Computed values

Task: estimate the DFT (r2SCAN) result for Ho₂NiAs₂ (space group #194).
Answer: plasma energy ħω_p 2.1 eV, root mean square electron velocity on the Fermi surface 0.41 ×10⁶ m/s, Allen–Dynes logarithmically averaged phonon energy 11 meV, root-mean-square phonon energy ħω_2 weighted by electron–phonon coupling 15 meV, λ⟨ω²⟩ 54 meV² and λ-weighted median phonon energy 11 meV